Q: What does HSE06 on r2SCAN geometries give for a Ga atom (bonded to 4 O; 1.93 Å from the defect) at an O vacancy holding one H (charge +1; as H on metal; the missing O was bonded to 2 In and 1 Ga; nearest metals Ga at 1.9 Å, In at 2.4 Å, In at 2.9 Å, Zn at 3.3 Å and Zn at 4.0 Å) in a-InGaZnO4 (low density, 4.75 g/cc) (remark: such values missed their lab check; a learned potential made the glass)?
A: The NQCC C_Q for Ga-71 is 21.2 MHz.